GGA-PBEsol predicts that random substitution of molybdenum by zinc in Mo (molybdenum) [Im-3m, cubic] (6.0 per 100 lattice sites) has an RMS atomic displacement from lattice sites of 0.04 Å and a peak principal strain w.r.t. the perfect crystal of equal volume, any cell, error up to 2 percentage points of 0.1 %.
GGA-PBEsol gives randomly placed Ar atoms on Sc sites in Al3Sc [Pm-3m] (5.8 per 100 lattice sites, or 23% of the Sc sites) (remark: many defects may have changed form on relaxing) an RMS atomic displacement from lattice sites of 0.23 Å and a peak principal strain w.r.t. the perfect crystal of equal volume, any cell, error up to 2 percentage points of 0.8 %.
GGA-PBEsol predicts that random substitution of titanium by ruthenium in TiN (titanium mononitride) [Fm-3m, cubic] (2.9 per 100 lattice sites, or 6% of the Ti sites) has an RMS atomic displacement from lattice sites of 0.04 Å and a peak principal strain w.r.t. the perfect crystal of equal volume, any cell, error up to 2 percentage points of 0.2 %.
GGA-PBEsol gives random substitution of copper by sulfur in Cu (copper) [Fm-3m, cubic] (2.9 per 100 lattice sites) an RMS atomic displacement from lattice sites of 0.04 Å and a peak principal strain w.r.t. the perfect crystal of equal volume, any cell, error up to 2 percentage points of 0.7 %.
GGA-PBEsol predicts that randomly placed In atoms on Ta sites in Ta [Im-3m] (12.0 per 100 lattice sites) has an RMS atomic displacement from lattice sites of 0.09 Å and a peak principal strain w.r.t. the perfect crystal of equal volume, any cell, error up to 2 percentage points of 0.4 %.
GGA-PBEsol predicts that randomly placed Al atoms on Si sites in TiSi2 [Fddd] (11.9 per 100 lattice sites, or 18% of the Si sites) has an RMS atomic displacement from lattice sites of 0.07 Å and a peak principal strain w.r.t. the perfect crystal of equal volume, any cell, error up to 2 percentage points of 0.3 %.
GGA-PBEsol gives randomly distributed substitutional V on Ni sites in NiSi (nickel monosilicide) [Pnma, orthorhombic] (3.1 per 100 lattice sites, or 6% of the Ni sites, begun with parallel moments) an RMS atomic displacement from lattice sites of 0.08 Å and a peak principal strain w.r.t. the perfect crystal of equal volume, any cell, error up to 2 percentage points of 2.2 %.
GGA-PBEsol predicts that randomly placed Ti atoms on W sites in W [Im-3m] (12.0 per 100 lattice sites) has an RMS atomic displacement from lattice sites of 0.02 Å and a peak principal strain w.r.t. the perfect crystal of equal volume, any cell, error up to 2 percentage points of 0.1 %.
GGA-PBEsol predicts that random substitution of aluminum by tungsten in Al (aluminum) [Fm-3m, cubic] (2.9 per 100 lattice sites) has an RMS atomic displacement from lattice sites of 0.06 Å and a peak principal strain w.r.t. the perfect crystal of equal volume, any cell, error up to 2 percentage points of 0.5 %.
GGA-PBEsol gives random substitution of iron by silicon in FeSi2 (iron disilicide) [P4/mmm, tetragonal] (6.2 per 100 lattice sites, or 19% of the Fe sites, begun with parallel moments) (remark: a cell changed shape, which a film might not allow) an RMS atomic displacement from lattice sites of 0.25 Å and a peak principal strain w.r.t. the perfect crystal of equal volume, any cell, error up to 2 percentage points of 3.4 %.
GGA-PBEsol predicts that random substitution of aluminum by chlorine in Al3Ru2 [I4/mmm, tetragonal] (6.0 per 100 lattice sites, or 10% of the Al sites) has an RMS atomic displacement from lattice sites of 0.12 Å and a peak principal strain w.r.t. the perfect crystal of equal volume, any cell, error up to 2 percentage points of 1.4 %.
GGA-PBEsol gives randomly placed Si atoms on Zr sites in ZrSi2 [Cmcm] (5.9 per 100 lattice sites, or 18% of the Zr sites) (remark: many defects may have changed form on relaxing; not fully relaxed) an RMS atomic displacement from lattice sites of 0.27 Å and a peak principal strain w.r.t. the perfect crystal of equal volume, any cell, error up to 2 percentage points of 1.6 %.